β-Si$_3$N$_4$(0001) (F: 6.0 nm⁻², NH: 6.0 nm⁻²) plus 2.7 adsorbed HF per nm², 1.50 nm² cell
functional: r²SCAN+rVV10
remark: a rebuilt layer, which a real surface needn't reach; from a provisional projection
mean ICOHP per F-Si bond, added F with 1 Si neighbors: -8.46 eV
mean BO(F–Si) by ICOBI, added F bonded to 1 Si: 0.62

monolayer H-terminated Si(110) (one H per top Si atom) after adsorbing 1.6 HF molecules per nm², 1.25 nm² cell
functional: r²SCAN+rVV10
remark: a rebuilt layer, which a real surface needn't reach; from a provisional projection
mean ICOHP per F-Si bond, added F with 1 Si neighbors: -8.37 eV
mean BO(F–Si) by ICOBI, added F bonded to 1 Si: 0.67

α-cristobalite SiO2(101) with 4.9 single silanols per nm², after replacing 3.7 OH per nm² by F, 1.63 nm² cell
functional: r²SCAN+rVV10
remark: from a provisional projection
mean ICOHP per F-Si bond, added F with 1 Si neighbors: -9.15 eV
mean BO(F–Si) by ICOBI, added F bonded to 1 Si: 0.68